When Al4InN3P2 in R3m, No. 160 is calculated with GGA-PBEsol, the shear modulus (Hill average) is 51.68 GPa, the Young's modulus (Hill average) is 135.5 GPa, the elastic constant C11 is 191.1 GPa, the elastic constant C12 is 78.36 GPa, the elastic constant C13 is 69.76 GPa and the elastic constant C33 is 267.8 GPa.
When Ta2NbAsP2 in Amm2 is calculated with GGA-PBEsol, the volume is 16 Å³/atom.
When AsCa2Pd3 in R-3m, No. 166 is calculated with SevenNet-l3i5 (machine-learned potential), the formation energy is -0.8 eV/atom.
When N6PVZn4 in Cm, No. 8 is calculated with DD-r2SCANH, the calculated smallest direct gap is 3.084 eV.
When CCu2NV4 in P-3m1, No. 164 is calculated with PET-OMAD-S (machine-learned potential), the shear modulus (Hill average) is 82.26 GPa, the Young's modulus (Hill average) is 214.0 GPa, the elastic constant C11 is 288.2 GPa, the elastic constant C12 is 120.4 GPa, the elastic constant C13 is 125.0 GPa and the elastic constant C33 is 297.0 GPa.
We ran HSE06+D3(BJ) on S4Se6Sn3Ti2 in P3m1, No. 156 and found that its calculated smallest direct gap is 0.353 eV and its hole mass (harmonic mean over directions) is 0.196 m_e.
We ran r2SCAN meta-GGA on AlInN2 in P3m1, No. 156 (+1.5% strain applied along the [0001] axis) and found that its mean transverse strain is -0.384 %.
When HfZrN2O in I4mm (+0.5% uniaxial strain along [110]) is calculated with DFT-LDA, the volume is 17 Å³/atom.
When GaAl2N3 in P-3m1 (+3.6% shear strain between [0001] and [1-100]) is calculated with GGA-PBEsol (remark: without LO-TO splitting), the highest zone-center phonon frequency is 766 cm-1.
We ran GGA-PBEsol on As3SbSiSnZn2 in P1, No. 1 and found that its lowest optical phonon at the zone centre (negative if imaginary) is 58.13 cm⁻¹.
When AgCuHgS4Sn in I-4, No. 82 is calculated with HSE06 hybrid DFT, the calculated band gap is 0.9 eV.
We ran r2SCAN meta-GGA on Ga4N3Sb in P3m1, No. 156 (same cell size and shape as Ga4N3As) (remark: without LO-TO splitting) and found that its highest zone-center phonon frequency is 682 cm-1.